DFT results

WPd4Au (space group Pmmm), Li_Pd defect (next to 4 Au, 7 Pd and 1 W), substitution level 1/24
functional: r2SCAN
cell length a: 2.791 Å
b lattice parameter: 3.959 Å
lattice parameter c: 8.280 Å
average bond length at the dopant site (12 nearest neighbors): 2.787 Å
volume change per atom: -0.303 %

Ru6CoCuAl8 (space group P4/mmm)
functional: PBEsol
cell length a: 4.170 Å
lattice parameter c: 11.89 Å

gamma-MoC, Hf_Mo defect, substitution level 1/18
functional: r2SCAN
cell length a: 2.926 Å
lattice parameter c: 2.825 Å
average bond length at the dopant site (6 nearest neighbors): 2.274 Å
volume change per atom: 1.254 %

In2GaAs2Sb (space group P1), Zn_Ga defect (next to 3 As and 1 Sb), substitution level 1/6
functional: r2SCAN
cell length a: 4.296 Å
b lattice parameter: 8.656 Å
lattice parameter c: 9.693 Å
average bond length at the dopant site (4 nearest neighbors): 2.547 Å
volume change per atom: -0.495 %

Ba2Pd4SnSb3 (space group C222)
functional: r2SCAN
cell length a: 6.696 Å
b lattice parameter: 6.711 Å
lattice parameter c: 10.88 Å

LaBiAl2O6 (space group Imm2), P_O defect (site 2 of 3), 2.78% P doping
functional: r2SCAN
cell length a: 5.395 Å
b lattice parameter: 7.680 Å
lattice parameter c: 5.426 Å
average bond length at the dopant site (2 nearest neighbors): 2.246 Å
volume change per atom: 2.229 %

Cd4AsSe2I (space group I-42m), Te_Se defect, substitution level 1/8
functional: r2SCAN
cell length a: 6.312 Å
lattice parameter c: 12.67 Å
average bond length at the dopant site (4 nearest neighbors): 2.828 Å
volume change per atom: 1.327 %

VTaO4 (space group I-4m2)
functional: r2SCAN
cell length a: 3.888 Å
lattice parameter c: 9.629 Å

HfTi4N4 (space group I4/m), Pb substituting for Ti, 1 in 16
functional: r2SCAN
cell length a: 6.898 Å
lattice parameter c: 4.259 Å
average bond length at the dopant site (5 nearest neighbors): 2.408 Å
volume change per atom: 2.770 %

SrNbNO2 (space group P4mm), Ba_Sr defect, substitution level 1/8
functional: r2SCAN
cell length a: 3.949 Å
lattice parameter c: 4.527 Å
average bond length at the dopant site (8 nearest neighbors): 2.835 Å
volume change per atom: 0.563 %

Zr5NbC6 (space group C2/m)
functional: r2SCAN
cell length a: 5.720 Å
b lattice parameter: 9.898 Å
lattice parameter c: 5.720 Å

La2Ir4Ge3Si (space group C222), Al_Ge defect (4-fold site), substitution level 1/9
functional: r2SCAN
cell length a: 6.018 Å
b lattice parameter: 6.008 Å
lattice parameter c: 10.21 Å
average bond length at the dopant site (4 nearest neighbors): 2.481 Å
volume change per atom: -0.094 %

CdZn2O3 (space group Cc)
functional: r2SCAN
cell length a: 5.761 Å
b lattice parameter: 10.08 Å
lattice parameter c: 5.713 Å

Cd6Se5Te (space group Pmm2)
functional: r2SCAN
cell length a: 4.391 Å
b lattice parameter: 13.18 Å
lattice parameter c: 6.188 Å

Ti3InN (space group R-3m), Se substituting for N, 1 in 7
functional: r2SCAN
cell length a: 6.024 Å
lattice parameter c: 7.369 Å
average bond length at the dopant site (6 nearest neighbors): 2.432 Å
volume change per atom: 5.529 %

Ca2AgZn3Sn4 (space group C222), Bi substituting for Sn (site 3 of 3), 1 in 12
functional: PBEsol
cell length a: 6.369 Å
b lattice parameter: 6.362 Å
lattice parameter c: 11.49 Å
average bond length at the dopant site (5 nearest neighbors): 2.847 Å
volume change per atom: 1.070 %

Fe2Pd6Au (space group Fmmm)
functional: r2SCAN
cell length a: 3.929 Å
b lattice parameter: 11.44 Å
lattice parameter c: 11.80 Å

rock-salt ZrN, Y_Zr defect, substitution level 1/16
functional: r2SCAN
cell length a: 4.602 Å
average bond length at the dopant site (6 nearest neighbors): 2.347 Å
volume change per atom: 1.062 %

La2RhPtP2 (space group P3m1)
functional: r2SCAN
cell length a: 4.172 Å
lattice parameter c: 8.327 Å

stannite CuZn2InS4 (space group I-42m), Hg_Zn defect, substitution level 1/8
functional: r2SCAN
cell length a: 5.489 Å
lattice parameter c: 11.01 Å
average bond length at the dopant site (4 nearest neighbors): 2.538 Å
volume change per atom: 1.788 %

Nb3WSeTe7 (space group Cm), Ta substituting for Nb (site 2 of 3), 1 in 9
functional: rVV10
cell length a: 6.352 Å
b lattice parameter: 3.667 Å
lattice parameter c: 27.81 Å
average bond length at the dopant site (6 nearest neighbors): 2.824 Å
volume change per atom: 0.096 %

Ir2PdZn4 (space group I4/mmm), Cu substituting for Pd, 1 in 4
functional: r2SCAN
cell length a: 5.951 Å
lattice parameter c: 5.894 Å
average bond length at the dopant site (8 nearest neighbors): 2.551 Å
volume change per atom: -0.625 %

La2W2O9 (space group P-1), Ta substituting for La (site 1 of 2), 1 in 4
functional: HSE06
cell length a: 7.024 Å
b lattice parameter: 7.548 Å
lattice parameter c: 7.395 Å
average bond length at the dopant site (9 nearest neighbors): 2.388 Å
volume change per atom: -0.349 %

Sc4In3N7 (space group R3)
functional: r2SCAN
cell length a: 8.547 Å
lattice parameter c: 7.918 Å

VPt3 (space group Pm-3m), Ni substituting for Pt, 1 in 24
functional: r2SCAN
remark: doubtful
cell length a: 3.887 Å
average bond length at the dopant site (12 nearest neighbors): 2.710 Å
volume change per atom: -0.854 %

AlBAs2 (space group P1)
functional: r2SCAN
cell length a: 3.665 Å
b lattice parameter: 6.545 Å
lattice parameter c: 9.687 Å

HfZr4TiN6 (space group P3m1)
functional: r2SCAN
cell length a: 3.201 Å
lattice parameter c: 15.66 Å

Cd2Zn4S5Se (space group Pm), Al_Cd defect (next to 3 S and 1 Se), substitution level 1/4
functional: r2SCAN
cell length a: 6.895 Å
b lattice parameter: 3.944 Å
lattice parameter c: 9.613 Å
average bond length at the dopant site (4 nearest neighbors): 2.346 Å
volume change per atom: -0.367 %

MgLa2Pt3Zn4 (space group C222), Ag_Zn defect (site 1 of 3), substitution level 1/12
functional: r2SCAN
cell length a: 5.771 Å
b lattice parameter: 5.779 Å
lattice parameter c: 11.89 Å
average bond length at the dopant site (8 nearest neighbors): 2.809 Å
volume change per atom: 0.587 %

Sn2Si4CGe5 (space group R3), Sb_Sn defect (next to 4 Ge), 12.5% Sb doping
functional: r2SCAN
cell length a: 6.721 Å
lattice parameter c: 19.51 Å
average bond length at the dopant site (4 nearest neighbors): 2.557 Å
volume change per atom: 0.203 %

PdNiGe (space group P4/nmm), Sb substituting for Pd, 1 in 8
functional: r2SCAN
cell length a: 3.720 Å
lattice parameter c: 6.119 Å
average bond length at the dopant site (13 nearest neighbors): 2.939 Å
volume change per atom: 4.572 %

ZrSiO4 (space group I41/amd), Lu substituting for Zr, 1 in 8
functional: r2SCAN
cell length a: 6.648 Å
lattice parameter c: 6.005 Å
average bond length at the dopant site (8 nearest neighbors): 2.281 Å
volume change per atom: 1.010 %